Calculated properties

compound & space group & method & result \\
\hline
Pt2CoGe & Fmmm & r2SCAN + SOC & orbital moment μ$_{L}$ of Ge for b-axis magnetisation 0.004 μB; orbital moment per Co atom (M ∥ a) 0.034 μB \\
Fe$_{3}$Sc$_{2}$Si & R-3m, rhombohedral & r2SCAN + SOC & MAE/V 0.54 MJ/m³; E$_{MAE}$ 0.097 meV per magnetic atom \\